GeLiMg4Pd4Sb3 (Pmm2, no. 25) | r2SCAN+rVV10, for the best-conducting or the mean polarisation (remark: above a zero of ε1 at 1.87 eV that is too damped to count) | energy of the first plasmon for the polarisation of highest conductivity or averaged over polarisations: 14.67 eV
LaMgCo (Cmcm) | r2SCAN, for the best-conducting or the mean polarisation (remark: above a zero of ε1 at 1.24 eV that is too damped to count) | energy of the first plasmon for the polarisation of highest conductivity or averaged over polarisations: 11.95 eV
AgLiSc2 (F-43m, no. 216) | r2SCAN, for the best-conducting or the mean polarisation (remark: above a zero of ε1 at 3.69 eV that is too damped to count) | energy of the first plasmon for the polarisation of highest conductivity or averaged over polarisations: 4.94 eV
Cu24MgAl7S32 (Cmm2) | r2SCAN, for the best-conducting or the mean polarisation | energy of the first plasmon for the polarisation of highest conductivity or averaged over polarisations: 2.04 eV
Cu3MnS5Zn (R3m, no. 160), wavelength: 555, thickness: 200 | r2SCAN, for the best-conducting or the mean polarisation | energy of the first plasmon for the polarisation of highest conductivity or averaged over polarisations: 1.98 eV
Cl4Cu7S3 (P3m1, no. 156) | r2SCAN, for the best-conducting or the mean polarisation | energy of the first plasmon for the polarisation of highest conductivity or averaged over polarisations: 1.85 eV
CO3Sc4 (R-3m, no. 166) | r2SCAN, for the best-conducting or the mean polarisation (remark: above a zero of ε1 at 2.47 eV that is too damped to count) | energy of the first plasmon for the polarisation of highest conductivity or averaged over polarisations: 13.36 eV
Mn5Si3-type Si3Y5 | r2SCAN+rVV10, for the best-conducting or the mean polarisation (remark: above a zero of ε1 at 0.48 eV that is too damped to count) | energy of the first plasmon for the polarisation of highest conductivity or averaged over polarisations: 14.24 eV
N13Nb2Si4Ti2W3 (P3m1, no. 156) | r2SCAN, for the best-conducting or the mean polarisation (remark: above a zero of ε1 at 2.01 eV that is too damped to count) | energy of the first plasmon for the polarisation of highest conductivity or averaged over polarisations: 16.68 eV
HfN3Tm2 (Immm, no. 71) | r2SCAN, for the best-conducting or the mean polarisation | energy of the first plasmon for the polarisation of highest conductivity or averaged over polarisations: 2.19 eV
AlO4Sc2 (Fd-3m, no. 227) | r2SCAN, for the best-conducting or the mean polarisation (remark: above a zero of ε1 at 0.58 eV that is too damped to count) | energy of the first plasmon for the polarisation of highest conductivity or averaged over polarisations: 1.78 eV
O4Sr3Y (P2/c, no. 13) | r2SCAN+rVV10, for the best-conducting or the mean polarisation | energy of the first plasmon for the polarisation of highest conductivity or averaged over polarisations: 2.15 eV